Calculated properties

formula, symmetry, case, method, remark, result
α-Al2O3, R-3c, Ge on Al's site next to Si on Al's site, r2SCAN, -, binding energy for (Ge_Al–Si_Al)^•• formed from Ge_Al^• + Si_Al^• (isolated defects minus complex) -0.42 eV; binding energy for (Ge_Al–Si_Al)^× formed from Ge_Al′ + Si_Al^• (isolated defects minus complex) 0.58 eV; binding energy for (Ge_Al–Si_Al)′′ formed from Ge_Al′ + Si_Al′ (isolated defects minus complex) 1.38 eV
CaB2O(OH)6·2H2O, P-1, "B and Ca on each other's sites, charge: 0", r2SCAN+rVV10, "ends as another defect, in which an exchanged atom lies far from the site that it was given", ΔE for site exchange of a nearby atom pair 3.24 eV